Ni_Si substitutional defect at the coincidence-site interface of tetragonal-phase WSi2(110) and Ti-terminated TiN(111), solute coverage 1 atom per 0.71 nm², 4:9 coincidence cell, 0.2° rotation, TiN strained 1.2% and 0.4% by DFT-PBEsol (remark: not checked against measurements; an idealized interface, with no sites tried inside the TiN) => minimum segregation energy over all sites, relative to a substitutional site in bulk WSi2 (negative if bound) -0.32 eV